DFT results

compound  symmetry  system  functional  defect formation energy [eV]
Ag4BaTe3  P4/mmm, no. 123  neutral missing silver atom, Ag-rich growth conditions  r²SCAN+rVV10  0.12